Zr4TiC2N3 (C2/m), dilute Cu solute by r2SCAN -> enthalpy of solution of Cu 1.90 eV, Cu dissolution enthalpy under solute-saturated conditions 1.90 eV, relaxation volume of the Cu solute 2.9 Å3, change in heat of solution ΔH_sol on going from the elemental reference to saturation 0.00 eV
Sr₃SnNb₈O₂₄ (P1̄) by HSE06 -> computed band gap with SOC 3.00 eV
GeSi₃ (R3̄m), (101̄1) face by r2SCAN -> WF 5.2 eV
La4C5 (Pbam), (110) surface by RPBE -> DFT-RPBE adsorption energy E_ads of N -1.37 eV
Ca3Zr5O13 (P-1), (111) surface by r2SCAN -> surface energy σ 1.1 J m⁻²
Ni₂₆Pt₅AuSnGe₃₀B (Pm), slab: large by r2SCAN (remark: +0.36 eV on another face) -> r²SCAN relative adsorption energy ΔΔE_ads(H₂O − NH₃) 0.78 eV
Zr₃O₄S₂ (I4/mmm) by HSE06 -> computed min. direct gap 2.47 eV, computed band gap with SOC 2.39 eV, D_calc 5.86 g/cm3, decomposition energy ΔEd (compound minus competing phases) 36 meV per atom
ZnCN2 (I-42d), (110) surface by r2SCAN -> ionization energy (IE) calculated with a semilocal XC functional 6.91 eV, χ (semilocal DFT) 3.04 eV